Calculated properties

Within r²SCAN molecular dynamics, one impact of a neutral 25 eV Ar atom on bare Cu(111) (incident along the normal, aimed at a point 0.1 Å from the highest Cu atom, on a line that passes 0.10 Å from Cu at the top and 1.36 Å from Cu 2.1 Å below the top, slab at 0 K) (remark: one trajectory, not a mean) is found to have a kinetic energy of the atoms that stay (at the run's end, after 183 fs) of 5.22 eV, a gain in potential energy (at the run's end, after 183 fs) of 10.86 eV and an energy carried off by the damping that stands for the surrounding solid (at the run's end, after 183 fs) of 5.45 eV.